amorphous In-Ga-Zn-O (In:Ga:Zn = 10:1:1), O atom (neighbours Ga at 1.98 Å (which has 4 O), In at 2.10 Å (5 O), Zn at 2.11 Å (4 O); 2.47 Å from the defect) at an O vacancy holding one H (charge +1; as H on metal; the missing O was bonded to 1 In, 1 Ga and 1 Zn; nearest metals Ga at 1.8 Å, Zn at 2.0 Å, In at 2.2 Å, In at 3.3 Å and In at 3.7 Å) / LAK on r2SCAN geometries (remark: such values missed their lab check; a learned potential made the glass; the structure isn't a minimum in HSE06) / nuclear quadrupole coupling constant C_Q of ¹⁷O: -3.83 MHz / quadrupolar asymmetry parameter η_Q: 0.68
GeSe2 glass, one He atom, at one cell's bottleneck, in a ring of 10 Ge and 10 Se atoms, centred 2.5 Å from the nearest atom of the undisturbed glass, closest contact He to Se 2.70 Å, at the transition state / r2SCAN+rVV10 (remark: a learned potential made the glass) / QTAIM charge of He: -0.03 e / maximum displacement magnitude among the glass matrix atoms: 0.26 Å / glass strain energy: 0.06 eV